Computed values

Crystal, Case, Functional, Remark, Charge state adopted at the electrode's Fermi energy [e], "Bader charge transfer from defect to electrode, in electrons gained by the electrode", Bader charge on Al [e], d_min of the Al atom (bond to O) [angstrom]
aluminum on hafnium's site in a stack of monoclinic HfO2(010) sandwiched between TiN(001) electrodes with 7.5 more oxygen atoms per nm², "monoclinic HfO2 region, 10.8 Å away from the last atomic plane of the electrode at interface 2, bonded to 7×O, 9.4×10¹³ cm⁻²", r2SCAN, one site in one model, -1, -0.36, 2.60, 1.86